Simulation summary

Q: What does GGA-PBE give for SnReO5 [I4mm, no. 107] (P = 1.5 GPa)?
A: The unit-cell parameter a is 5.457 Å, the c-axis length is 8.314 Å, the theoretical density is 5.163 g/cc, the average nearest-neighbor distance is 1.857 Å and the average distance from the Re site to its 5 nearest neighbors is 1.831 Å.

Q: What does GFN1-xTB (tight binding) give for ordered Sn0.125Ge0.125Si0.75 [Pm, no. 6] (+1.5% uniaxial deformation along [010])?
A: The total energy per atom referenced to zero strain is 1.631 meV per atom and the tension-positive uniaxial stress is 1.448 GPa.